La3P2 (R-3m) was studied in PET-OMAD-S (machine-learned potential) (remark: without LO-TO splitting), where its top optical phonon equals 257 cm⁻¹.
Ga_Au in Co3AuN (Pm-3m, No. 221) (1 in 8) was studied in LDA, where its density of states within about 0.4 eV of the Fermi level equals 1.179 states/eV per atom, its spin polarisation near the Fermi level equals -52.75 %, its net spin moment of the cell equals 29.18 μB and its largest spin moment on one atom equals 1.237 μB.
Ni_Cr in WMoCrC3 (P-6, No. 174) (1 in 6) was studied in HSEsol, where its density of states within about 0.4 eV of the Fermi level equals 0.225 states/eV per atom.
In2Ga2NAs3 (Pmm2, No. 25) was studied in PBEsol, where its density of states within about 0.4 eV of the Fermi level equals 0.074 states/eV per atom.
MoRh2Co(100) surface (I4/mmm, No. 139) (7.5 Å film) was studied in LDA, where its density of states within about 0.2 eV of the Fermi level equals 1.402 states/eV per atom, its spin polarisation near the Fermi level equals -20.87 % and its largest spin moment on one atom equals 1.588 μB.
Ti3Mo2C5 (C2/m) was studied in optB88-vdW, where its density of states within about 0.4 eV of the Fermi level equals 0.393 states/eV per atom.
An atomically thin sheet of ordered W0.6Mo0.4S1.4Se0.6 (Cm, No. 8) (2 layers) was studied in rVV10, where its computed smallest direct gap equals 1.095 eV.
Y4N3(11-20) surface (R-3m, No. 166) (8.6 Å film) was studied in PBEsol, where its work function equals 2.79 eV.